compound & system & method & remark & result \\
\hline
180° polarization domain wall on the (010) plane of orthorhombic HfO$_{2}$ (space group No. 29, Pca2_1) & same tetragonal pattern in both domains, no polar-layer offset, -1.5% strain along a and 0% along b, both perpendicular to the polarization & LDA on r²SCAN+rVV10 geometries & not checked against measurements & domain wall energy density 455 mJ/m²; barrier for rigid one-step wall motion, O staying in its cation tetrahedron 33.7 mJ/m² \\
180° polarization domain wall on the (110) plane of orthorhombic Hf$_{0.5}$Zr$_{0.5}$O$_{2}$ (space group No. 29, Pca2_1) & with the tetragonal pattern kept and the polar layers in register, cations ordered in planes that alternate along b & r²SCAN+rVV10 & not checked against measurements & domain wall energy density 338.7 mJ/m²; barrier for rigid one-step wall motion, O staying in its cation tetrahedron 58.8 mJ/m²; electric field at which the rigid-wall migration barrier vanishes at 0 K, with oxygen staying inside its cation tetrahedron 3.6 MV/cm; ΔP across the wall (O staying in its cation tetrahedron) 108.1 μC cm⁻²; expansion perpendicular to the domain wall 1 pm \\
the 180° domain wall on (100) in polar orthorhombic (Pca21) ZrO2 & with the tetragonal pattern reversed and the polar layers in register & r²SCAN & not checked against measurements & domain wall energy density 268.5 mJ/m²; barrier for rigid one-step wall motion, O staying in its cation tetrahedron 856.8 mJ/m²; ΔP across the wall (O staying in its cation tetrahedron) 103.1 μC cm⁻² \\